Calculations on vanadium chromium germanide (V₃Cr₃Ge₂) in R32 with LDA yield a spin-fluctuation repulsion μs of 0.23.
With LDA, we obtain for aluminum titanium vanadium nitride (AlTi₂V₂N₃) in P6₃/mmc a spin-fluctuation repulsion μs of 0.64.
Calculations on iron silicide (Fe₂Si₃) in P3̄m1 with LDA yield a spin-fluctuation repulsion μs of 0.38.
Calculations on ScMo in Pm-3m with LDA yield a spin-fluctuation repulsion μs of 0.88.